* F occupying the oxygen site in underdense a-InGaZnO$_{4}$ (ρ = 4.75 g cm⁻³), first shell of the O site before the defect is introduced: Ga at 1.80 Å, Zn at 1.91 and 2.10 Å: DD-PBE0 (remark: a learned potential made the glass; not checked against measurements; one site in one model) reaction energy of filling the O vacancy (negative if favourable) (from ½F2, charge 0 when empty and +1 when filled, Fermi level at the conduction band minimum) -3.39 eV, reaction energy of filling the O vacancy (negative if favourable) (from ½F2, charge +2 when empty and +1 when filled, Fermi level at the conduction band minimum) -6.71 eV